Calculated properties

At the r2SCAN+rVV10 level, PdSnBi (F4̄3m) shows a states at the Fermi level per eV per atom of its element (Pd 4d) of 0.28, a states at the Fermi level per eV per atom of its element (Sn 5s) of 0.17, a states at the Fermi level per eV per atom of its element (Sn 5p) of 0.66, a states at the Fermi level per eV per atom of its element (Bi 6s) of 0.13 and a states at the Fermi level per eV per atom of its element (Bi 6p) of 0.56.
At the DFT (r2SCAN) level, V₁₂Al₃Sb (Pmmm) shows a states at the Fermi level per eV per atom of its element (V 3d) of 1.40, a states at the Fermi level per eV per atom of its element (Al 3p) of 0.32, a states at the Fermi level per eV per atom of its element (Sb 5s) of 0.017 and a states at the Fermi level per eV per atom of its element (Sb 5p) of 0.14.